{"compound": "LiNpBr4", "space_group": "Imma", "method": "r²SCAN+rVV10", "sizes of spin moments (with spin-orbit coupling, Np) [μB]": 3.61}
{"compound": "Br₄NaNp", "space_group": "Imma", "method": "r²SCAN+U", "sizes of spin moments (with spin-orbit coupling, Np) [μB]": 3.63}
{"compound": "TaTi", "space_group": "P4/nmm", "method": "r²SCAN", "sizes of spin moments (with spin-orbit coupling, Ti) [μB]": 0.84, "sizes of spin moments (with spin-orbit coupling, Ta) [μB]": 0.15}
{"compound": "GdLiSrTe₃", "space_group": "Cmcm", "method": "r²SCAN+rVV10", "sizes of spin moments (with spin-orbit coupling, Gd) [μB]": 7.00}
{"compound": "AcMnAsO6", "space_group": "P312", "method": "r²SCAN+U", "sizes of spin moments (with spin-orbit coupling, Mn) [μB]": 2.61}
{"compound": "CrO₉Sb₂Sr₃", "space_group": "P-3m1", "method": "r²SCAN+U", "sizes of spin moments (with spin-orbit coupling, Cr) [μB]": 2.64, "net spin moment (with spin-orbit coupling) [μB per formula unit]": 3.46}
{"compound": "PaS₆Sr₂V", "space_group": "P2₁/c", "method": "r²SCAN", "sizes of spin moments (with spin-orbit coupling, V) [μB]": 1.70, "net spin moment (with spin-orbit coupling) [μB per formula unit]": 2.00}
{"compound": "AuPdRhV", "space_group": "P4mm", "method": "r²SCAN", "sizes of spin moments (with spin-orbit coupling, V) [μB]": 1.03}